amorphous-phase TiO$_2$, reaction Ti-O + H2S → Ti-SH + H-O of one molecule with one Ti-O bond, a single typical 2.17 Å bond between the attacked Ti (bound to 6 O) and the leaving O (bound to 3 Ti, angles to the bond 102° and 112°) | PBE0-D3(BJ) on r2SCAN+rVV10 geometries (remark: barely checked against measurements; a learned potential made the glass; other bonds change too; probably about 0.2 eV too low, to judge by coupled cluster on molecules; the search is unsure in glasses with a metal; the attacked bond doesn't fully break; includes a lasting rearrangement of the glass) | transition-state energy (relative to the free gas and the empty glass) 3.25 eV
GaN (space group P6_3mc) doped with 6.1×10²⁰ cm⁻³ of Hf replacing 1.39% of the Ga atoms, periodically doped with neutral impurities, r2SCAN cell parameters from before doping, excluding SOC | LAK on r2SCAN geometries (remark: not checked against measurements) | band velocity relative to the undoped band's (corrected for the array's band folding, at the Fermi surface) 0.99 | spectral weight kept by the unfolded band (at the Fermi surface) 98 % | share of the band on Hf (at the Fermi surface) 0.7 % | share of the band on the replaced atom before doping (at the Fermi surface) 0.5 %
3C-SiC crystal (F-43m) with 3.0×10²¹ titanium atoms per cubic centimeter incorporated on 6.25% of its carbon sites, neutral dopant in a 3m configuration, repeated periodically, cell clamped at the dopant-free r2SCAN lattice | DFT-r2SCAN (remark: not checked against measurements) | mean nearest-neighbor distance of Ti 2.333 Å | shortest nearest-neighbor distance of Ti 2.241 Å | longest nearest-neighbor distance of Ti 2.711 Å | displacement of Ti from the lattice site 1.10 Å | mean nearest-neighbor distance of the replaced atom in the undoped host 1.887 Å | mean linear lattice strain if the cell were freed 1.355 %
amorphous SiBCN with 8% H (modelled as Si28B24N54C8H10), reaction B-N + CH3OH → B-OCH3 + H-N of one molecule with one B-N bond, at one 1.45 Å bond picked for a low transition state, with the attacked B bonded to 3 N, and the leaving N to 1 H and 2 B at angles of 104° and 118° to the bond | r2SCAN+rVV10 (remark: barely checked against measurements; the glass is a bond-switching model; this glass's gap and easiest reactions may be those of defects; probably about 0.2 eV too low, to judge by coupled cluster on molecules; the attacked bond doesn't fully break) | transition-state energy (relative to the free gas and the empty glass) -0.73 eV
Ru(0001), with a quarter layer of O in hcp hollows (2×2), band of the umbrella of CH3 bonded to Si (3 modes per cell) at the reacting site after the step SiMe3(NMe2) → SiMe3* + NMe2*, 1.0 nm² cell | DFT-PBEsol (remark: not checked against measurements; the product may have lower forms) | infrared intensity (per cell, field normal to the surface) 6.5 km/mol
polar orthorhombic (Pca21) HfO2 with Ca on 3.12% of the cation sites and Mo on 3.12% of the cation sites, stress-free, one quasi-random Hf30CaMoO64 cell | HSE06 on r2SCAN+rVV10 geometries (remark: not checked against measurements) | calculated band gap (counting any defect levels) 2.99 eV
an O vacancy near the interface of orthorhombic HfO2(100) on amorphous SiO2, 4.5 Å into the orthorhombic HfO2 from interface 1, at a site bonded to 3 Hf | DFT-HSE06 (remark: one site in one model; a metastable level; this method missed its lab check; includes rebonding) | vertical level above valence band of orthorhombic HfO2 (charge -1 to -2) 6.19 eV | relaxation energy after the vertical transition (charge -1 to -2) 1.01 eV | vertical level above valence band of orthorhombic HfO2 (charge -2 to -1) 4.32 eV | relaxation energy after the vertical transition (charge -2 to -1) 0.87 eV | mass-weighted displacement ΔQ between the charge states (-1/-2) 6.3 amu^½ Å
4H-SiC, N–C complex ($\mathrm{N_{C}}$–$\mathrm{C_{Si}}$), 4H crystal, complex on hexagonal (h) carbon and cubic (k) silicon sites, Q = 0, electron spin 1/2, roughly Cs geometry | DD-PBE0 on HSE06 geometries | net spin on all the C atoms 0.72 electrons | net spin on all the N atoms 0.02 electrons | net spin on all the Si atoms 0.25 electrons
amorphous Ga-Zn oxide (Ga:Zn = 1:1), Zn atom (bonded to 4 O; 3.47 Å from the defect) (the higher in coupling of 2 such) at an O vacancy holding one H (charge -1; as H on metal; the missing O was bonded to 2 Ga and 1 Zn; nearest metals Ga at 1.2 Å, Ga at 1.8 Å, Zn at 2.1 Å, Ga at 3.4 Å and Ga at 3.7 Å) | LAK on r2SCAN geometries (remark: such values missed their lab check; a learned potential made the glass; metals trap two of the electrons) | quadrupole coupling C_Q of ⁶⁷Zn 14.1 MHz
cubic La2O3 in Ia-3, interstitial Cu | DFT-r2SCAN (remark: this charge state isn't settled) | distance from the Cu atom to its nearest neighbour, O (charge -2) 2.74 Å
initially bare Si(100), with buckled dimers (p(2×2)), after adding 13.5 F per nm², one impact of a neutral 15 eV Ar atom, incident along the normal, on a line that passes 0.72 Å from F 1.0 Å above the top and 1.81 Å from Si 0.2 Å below the top, slab at 0 K | RPBE molecular dynamics (remark: not checked against measurements; one trajectory, not a mean) | greatest depth of the Ar (below the host's highest atom, negative above it) -1.25 Å | greatest recoil energy of any of the slab's atoms 4.52 eV
Cu in Fm$\bar{3}$m, #225, Ag_Cu–S_Cu defect pair, 4.38 Å pair in a 108-site cell, parent sites 4.37 Å apart, 2 host atoms common to both first shells | DFT-r2SCAN | shortest S-Cu distance 2.53 Å | displacement of S off the lattice site 0.01 Å